First-principles data

Q: What does evGW0 from r²SCAN give for tetragonal BC2P in I-42d?
A: The smallest direct gap from eigenvalue self-consistent GW0 is 2.81 eV.

Task: estimate the evGW0 from r²SCAN result for (As2)(S6)2(As4O6)2 in R-3m.
Answer: smallest direct gap from eigenvalue self-consistent GW0 4.38 eV

Q: What does evGW0 from r²SCAN give for CsAlSe2 in C2/c?
A: The smallest direct gap from eigenvalue self-consistent GW0 is 4.99 eV.

Q: What does evGW0 from r²SCAN give for B3 BeSe?
A: The smallest direct gap from eigenvalue self-consistent GW0 is 6.26 eV.
Measurements on BeSe (F-43m) find a smallest direct gap of 5.5 eV (zincblende, direct gap at zone centre).

Task: estimate the evGW0 from r²SCAN result for LiBe2AlS4 in Pc.
Answer: smallest direct gap from eigenvalue self-consistent GW0 5.97 eV

Task: estimate the evGW0 from r²SCAN result for trigonal TeS2 in P-3m1.
Answer: smallest direct gap from eigenvalue self-consistent GW0 0.60 eV

Q: What does evGW0 from r²SCAN give for hexagonal AlSi2C2N in P63mc?
A: The smallest direct gap from eigenvalue self-consistent GW0 is 5.86 eV.

Q: What does evGW0 from r²SCAN give for orthorhombic Be2PN3 in Pnma?
A: The smallest direct gap from eigenvalue self-consistent GW0 is 7.28 eV.

Q: What does evGW0 from r²SCAN give for tetragonal Mg2BeN2 in I4/mmm?
A: The smallest direct gap from eigenvalue self-consistent GW0 is 4.60 eV.

Task: estimate the evGW0 from r²SCAN result for orthorhombic CH2B3N3 in Pmm2.
Answer: smallest direct gap from eigenvalue self-consistent GW0 7.01 eV